With OFR2, we obtain for tetragonal PtRh₂V [P4/mmm, tetragonal] a calculated bandgap energy of 0.0 eV. Calculations on cubic SnZnRhIr [F-43m, cubic] with hybrid DFT (HSE06) yield a calculated bandgap energy of 0.0 eV. Calculations on zinc-blende CdTe [F-43m] (+3.38% shear strain between [001] and [110]) with hybrid DFT (HSE06) yield a calculated bandgap energy of 1.4 eV. When unstrained CdTe (F-43m) is measured, the band gap is 1.47 eV (300 K). With DFT-PBEsol, we obtain for monoclinic AlGa₃N₂P₂ [Cm, monoclinic] (uniaxial strain ∥ [010]: -0.75%) a calculated bandgap energy of 0.0 eV.